Calculated properties

We ran PBE on stannite copper cadmium tin selenide (+2% equibiaxial strain in (001)) (remark: doubtful) and found that its strain along the (001) plane normal is -2.555 %. We ran PBEsol on Pb₂HfSnO₆ (P4mm) (+1% equibiaxial strain in (001)) and found that its strain along the (001) plane normal is -0.713 %. We ran PBEsol on SrBaRhO₄ (I4mm) (+1.2% equibiaxial strain in (001)) and found that its strain along the (001) plane normal is -0.740 %. We ran PBEsol on CoZnTe2 (P-4m2) (+3% biaxial strain in the (001) plane) and found that its strain along the (001) plane normal is -3.942 %. When Ni₁₁Ge₂Te₄ (P4mm) (-1% equibiaxial strain in (001)) is calculated with rVV10, the strain along the (001) plane normal is 1.300 %. When chalcopyrite silver gallium selenide (+1.5% equibiaxial strain in (001)) is calculated with PBEsol, the strain along the (001) plane normal is -2.246 %. When SrNi₂As₂ (I4/mmm) (+2% equibiaxial strain in (001)) is calculated with PBE, the strain along the (001) plane normal is -3.679 %. We ran PBEsol on Sr2RuSnO6 (I4/m) (-0.8% biaxial strain in the (001) plane) and found that its strain along the (001) plane normal is 0.613 %. We ran PBE on Ag5CuSn2 (Pm) (+3% biaxial strain in the (001) plane) (remark: doubtful) and found that its strain along the (001) plane normal is -2.803 %. We ran PBEsol on Na2La2Ti3O10 (I4/mmm) (+4.5% biaxial strain in the (001) plane) and found that its strain along the (001) plane normal is -3.590 %. When MnRuPt₃Ni₃ (P4mm) (+2% equibiaxial strain in (001)) is calculated with PBE, the strain along the (001) plane normal is -2.479 %. When LaIrSi₃ (I4mm) (-3% equibiaxial strain in (001)) is calculated with r2SCAN, the strain along the (001) plane normal is 2.154 %. We ran PBEsol on lithium calcium germanate (I4̄2m) (-0.5% equibiaxial strain in (001)) and found that its strain along the (001) plane normal is 0.786 %. We ran PBEsol on NbTeF2 (P4/mmm) (+1.2% biaxial strain in the (001) plane) and found that its strain along the (001) plane normal is -0.184 %. When HfZrN₂ (P4mm) (+1% equibiaxial strain in (001)) is calculated with PBEsol, the strain along the (001) plane normal is -0.417 %. We ran PBEsol on rutile-type ruthenium dioxide (-1.2% equibiaxial strain in (001)) and found that its strain along the (001) plane normal is 0.904 %. We ran PBEsol on strontium titanate (P4mm) (-0.8% equibiaxial strain in (001)) and found that its strain along the (001) plane normal is 0.799 %. We ran PBE on Ru2Co2Cu3Al7 (P4mm) (+1.6% biaxial strain in the (001) plane) and found that its strain along the (001) plane normal is -2.059 %. When GeSc₂Se₂Te₂ (I4̄m2) (+1.5% equibiaxial strain in (001)) is calculated with PBEsol, the strain along the (001) plane normal is -0.277 %. We ran PBE on cristobalite-type boron phosphate (I4̄) (-1% equibiaxial strain in (001)) and found that its strain along the (001) plane normal is 0.551 %. We ran PBEsol on Al₄PSbAs₂ (I4̄) (+0.8% equibiaxial strain in (001)) and found that its strain along the (001) plane normal is -0.830 %. We ran PBE on Zn₂SSe (P4̄m2) (+2% equibiaxial strain in (001)) and found that its strain along the (001) plane normal is -2.290 %. When trirutile Cr₂TeO₆ (-0.75% equibiaxial strain in (001)) is calculated with PBE (remark: not the ground state), the strain along the (001) plane normal is 0.454 %. We ran PBEsol on GeSiS₄ (I4̄) (+1% equibiaxial strain in (001)) and found that its strain along the (001) plane normal is -1.104 %.